Calculations on Sc$_3$Si$_5$(11$\bar{2}$0)/Si(001) interface with P substituted for Si (1.12×10¹⁴ per cm²) with r²SCAN (remark: an idealized interface; this method failed its lab check) yield an n-type Schottky barrier height of 0.12 eV and a p-type Schottky barrier height of 0.65 eV.

Calculations on an Ir contact to GaP(100) with r²SCAN yield a specific interface energy γ$_i$ of 0.84 J/m2.

Calculations on an Os contact to 3C-SiC(100) with r²SCAN with HSE06 band edges (remark: this method failed its lab check) yield an electron barrier height of 0.61 eV and a hole barrier height of 1.61 eV.

With r²SCAN, we obtain for crystalline Hf$_3$Ta/amorphous HfSiO$_4$, with 7 O/nm² at the interface (remark: a learned potential made the glass) a vacuum work function of the separated metal slab of 3.850 eV and a work per unit area to separate the interface without relaxation of 1.624 J/m2.

Calculations on the Pm$\bar{3}$m ErMg(110)/Cmcm TiSi$_2$(021) interface with r²SCAN+rVV10 yield a work of separation (WoS) of 2.85 J/m2, a minimum interfacial distance of 2.55 Å and a Φ(film) − Φ(substrate) of -1.14 eV.

Calculations on a Zr$_3$Cu$_4$Si$_2$ contact to diamond(111) with r²SCAN with HSE06 band edges (remark: this method failed its lab check) yield an electron barrier height of 3.99 eV and a hole barrier height of 1.31 eV.

With r²SCAN+rVV10, we obtain for the Fm$\bar{3}$m Co$_2$FeAl(110)/Fd$\bar{3}$m Si(110) interface a minimum interfacial distance of 2.21 Å and an interface dipole (ID) of -0.03 eV.

Calculations on the Pa$\bar{3}$ PdSb$_2$(100)/P4$_1$2$_1$2 TeO$_2$(101) interface with r²SCAN+rVV10 (remark: this method failed a lab check: work of separation) yield a work of separation (WoS) of 0.36 J/m2.

Calculations on a ScGa contact to 6H-SiC(000$\bar{1}$) with r²SCAN yield a specific interface energy γ$_i$ of 1.34 J/m2.

With r²SCAN with HSE06 band edges, we obtain for crystalline NbZr on amorphous Al2O3 with 7 O/nm² between them (remark: a learned potential made the glass; doubtful) a hole barrier height of 5.127 eV.

With r²SCAN+rVV10 with HSE06 band edges, we obtain for Ibam Ba$_2$ZnSb$_2$(010) covered by P6$_2$22 NbGe$_2$(10$\bar{1}$0) (remark: this method failed a lab check: a barrier's change between two metals on one substrate) an electron barrier height of 0.17 eV and a hole barrier height of 0.45 eV.

Calculations on Im-3m W(110) on F-43m CdSe(110) with r²SCAN+rVV10 with HSE06 band edges (remark: this method failed a lab check: a barrier's change between two metals on one substrate) yield an electron barrier height of -0.41 eV and a hole barrier height of 1.80 eV.

With r²SCAN+rVV10 with HSE06 band edges, we obtain for I4/mmm TiAl3(101) on F-43m CdTe(110) (remark: this method failed a lab check: a barrier's change between two metals on one substrate) an electron barrier height of 0.04 eV and a hole barrier height of 1.25 eV.

With r²SCAN+rVV10, we obtain for the F$\bar{4}$3m SiC(110)/P4$_2$/m PdS(001) interface a work of separation (WoS) of 1.76 J/m2, a minimum interfacial distance of 2.08 Å and an interface dipole (ID) of 0.21 eV.

Calculations on the amorphous Ho$_{0.7}$Hf$_{0.3}$O$_{1.65}$/4H-SiC heterojunction with dielectric-dependent PBE0 (remark: a learned potential made the glass; 4f levels left out) yield a calculated band gap of the dielectric of 5.807 eV.

Calculations on Se_Si at the NiSi(001)/Si(001) interface (0.56×10¹⁴ per cm²) with r²SCAN (remark: a nearly equal site gives another shift; the contact is strongly strained; the reference site may not be converged; an idealized interface; this method failed its lab check) yield a segregation energy relative to bulk silicon of -1.86 eV and an E$_{seg}$ (relative to bulk NiSi) of -1.90 eV.

With r²SCAN, we obtain for crystalline Zn$_3$Ir/amorphous HfSiO$_4$ (remark: a learned potential made the glass) a vacuum work function of the separated metal slab of 4.405 eV and a work per unit area to separate the interface without relaxation of 0.861 J/m2.

With r²SCAN, we obtain for crystalline Hf3TaN4 on amorphous HfSiO4 with 4.5 O/nm² between them (remark: a learned potential made the glass) a vacuum work function of the separated metal slab of 4.956 eV.

Calculations on amorphous Si0.8Ti0.2O2 on monolayer MoSe2 with r²SCAN (remark: a learned potential made the glass; this method failed its lab check) yield a density of the dielectric of 2.360 g/cm^3 and an ε$_{inf}$ (insulator) of 2.444.

With r²SCAN+rVV10, we obtain for the Fm$\bar{3}$m NiSi$_2$(110)/Pm$\bar{3}$m NbRh$_3$(110) interface a work of separation (WoS) of 4.43 J/m2, a minimum interfacial distance of 2.31 Å and a Φ(film) − Φ(substrate) of 0.44 eV.

Calculations on a V contact to GaAs(110) with r²SCAN with HSE06 band edges (remark: this method failed a lab check: a barrier's change between two contacts on one III–V crystal; this method failed a lab check: a barrier's change between two nitrides or other such compounds on Si or Ge) yield an electron barrier height of 0.29 eV and a hole barrier height of 0.93 eV. Measurements on V on GaAs find a Schottky barrier for electrons of 0.8 eV (film, 1e+16 carriers per cm³, MOCVD-grown GaAs, metal deposited in UHV, I-V).

With r²SCAN with HSE06 band edges, we obtain for TaPt3 on Si(110) (remark: this method failed its lab check) an electron barrier height of 0.64 eV and a hole barrier height of 0.48 eV.

Calculations on a LaPt$_2$ contact to diamond(100) with r²SCAN yield a specific interface energy γ$_i$ of 4.44 J/m2.

Calculations on the Im$\bar{3}$m Li(110)/Im$\bar{3}$m Cr(110) interface with r²SCAN+rVV10 yield a work of separation (WoS) of 2.37 J/m2, a minimum interfacial distance of 2.78 Å and a Φ(film) − Φ(substrate) of -1.43 eV.

Calculations on a Sr$_{0.5}$Pb$_{0.5}$Zr$_{0.25}$Sn$_{0.75}$O$_3$/Sr$_{0.5}$Pb$_{0.5}$ZrO$_3$ heterostructure on a (001) Sr$_{0.5}$Pb$_{0.5}$ZrO$_3$ substrate with a dielectric-dependent hybrid + spin-orbit coupling yield a VBO (first layer relative to the second layer) of -0.347 eV, a calculated bandgap of the first layer of 4.266 eV and a calculated bandgap of the second layer of 4.310 eV.

Calculations on largely disordered AlHf/amorphous HfO$_2$, with 2 O/nm² at the interface with r²SCAN with HSE06 band edges (remark: a learned potential made the glass; doubtful) yield a hole barrier height of 4.354 eV.

With r²SCAN, we obtain for the amorphous LaO$_{0.91}$N$_{0.39}$/GaSb heterojunction (remark: a learned potential made the glass; this method failed its lab check) a density of the dielectric of 5.761 g/cm^3 and an ε$_{inf}$ (insulator) of 4.998.

With r²SCAN+rVV10, we obtain for the F$\bar{4}$3m AlAs(110)/P$\bar{4}$m2 AlGaAs$_2$(100) [zincblende (110)] heterojunction, lattice match 3 (remark: this method missed its lab check) a VBO (film relative to the substrate) of -0.25 eV and a CBO (film relative to the substrate) of 0.05 eV.

Calculations on the P6$_3$/mcm Hf$_5$Al$_3$N(0001)/Fm$\bar{3}$m GeTe(111) interface with r²SCAN+rVV10 yield a minimum interfacial distance of 2.51 Å and an interface dipole (ID) of -0.92 eV.

With r²SCAN+rVV10, we obtain for PtS$_2$ monolayer contacted by Al(111) an energy per unit area to separate the interface into unrelaxed slabs of 0.700 J/m2, an interlayer distance of 2.433 Å, a WF of the contact of 4.079 eV and a ΔE$_{vac}$ on adding the sheet of 1.053 eV.

Calculations on KTaO3/K0.5Ag0.5Ta0.5Nb0.5O3 on NdScO3(001) with a dielectric-dependent hybrid + spin-orbit coupling yield a VBO (first layer relative to the second layer) of -0.329 eV, a calculated bandgap of the first layer of 3.717 eV and a calculated bandgap of the second layer of 3.090 eV.

Calculations on an AgTa$_{0.75}$Sb$_{0.25}$O$_3$/Ca$_{0.5}$Pb$_{0.5}$TiO$_3$ heterostructure on a (001) SrTiO$_3$ substrate with a dielectric-dependent hybrid + spin-orbit coupling (remark: this method failed a lab check: barrier for electrons) yield a CBO (second layer relative to the first layer) of -0.211 eV.